With r2SCAN meta-GGA, we obtain for HfCr3Ge2 (space group No. 194) a hafnium electric field gradient (Vzz) of -12.2 ×10²¹ V/m², a quadrupole asymmetry parameter for hafnium of 0.00, a Hf quadrupolar coupling magnitude of 997 MHz, a highest Hf NQR frequency of 214 MHz, a germanium electric field gradient (Vzz) of 4.96 ×10²¹ V/m² and a quadrupole asymmetry parameter for germanium of 0.00. Calculations on MgNiCu2 (space group No. 123) with r2SCAN meta-GGA yield a magnesium electric field gradient (Vzz) of 0.57 ×10²¹ V/m², a quadrupole asymmetry parameter for magnesium of 0.00, a Mg quadrupolar coupling magnitude of 2.76 MHz, a highest Mg NQR frequency of 0.829 MHz, a nickel electric field gradient (Vzz) of -2.22 ×10²¹ V/m² and a quadrupole asymmetry parameter for nickel of 0.00. Calculations on TiVAl2 (space group No. 139) with r2SCAN meta-GGA yield a titanium electric field gradient (Vzz) of 3.36 ×10²¹ V/m², a quadrupole asymmetry parameter for titanium of 0.00, a Ti quadrupolar coupling magnitude of 20.1 MHz, a highest Ti NQR frequency of 4.30 MHz, a vanadium electric field gradient (Vzz) of 1.44 ×10²¹ V/m² and a quadrupole asymmetry parameter for vanadium of 0.00. Calculations on BaPd5 (space group No. 191) with r2SCAN meta-GGA yield a barium electric field gradient (Vzz) of 7.43 ×10²¹ V/m², a quadrupole asymmetry parameter for barium of 0.00, a Ba quadrupolar coupling magnitude of 42.4 MHz and a highest Ba NQR frequency of 21.2 MHz. Calculations on BaMg2ZnGa (space group I4mm) with r2SCAN meta-GGA yield a barium electric field gradient (Vzz) of 9.28 ×10²¹ V/m², a quadrupole asymmetry parameter for barium of 0.00, a Ba quadrupolar coupling magnitude of 53.0 MHz, a highest Ba NQR frequency of 26.5 MHz, a magnesium electric field gradient (Vzz) of -0.77 ×10²¹ V/m² and a quadrupole asymmetry parameter for magnesium of 0.25. With r2SCAN meta-GGA, we obtain for MnCo (space group No. 166) a manganese electric field gradient (Vzz) of 0.88 ×10²¹ V/m², a quadrupole asymmetry parameter for manganese of 0.00, a Mn quadrupolar coupling magnitude of 7.04 MHz, a highest Mn NQR frequency of 2.11 MHz, a cobalt electric field gradient (Vzz) of -2.32 ×10²¹ V/m² and a quadrupole asymmetry parameter for cobalt of 0.00. With r2SCAN meta-GGA, we obtain for RhZn5 (space group No. 71) a rhodium electric field gradient (Vzz) of 2.80 ×10²¹ V/m² and a quadrupole asymmetry parameter for rhodium of 0.06. Calculations on NaCuSe2 (space group No. 58) with r2SCAN meta-GGA yield a sodium electric field gradient (Vzz) of 0.55 ×10²¹ V/m², a quadrupole asymmetry parameter for sodium of 0.81, a Na quadrupolar coupling magnitude of 1.38 MHz, a highest Na NQR frequency of 0.760 MHz, a copper electric field gradient (Vzz) of -3.62 ×10²¹ V/m² and a quadrupole asymmetry parameter for copper of 0.26.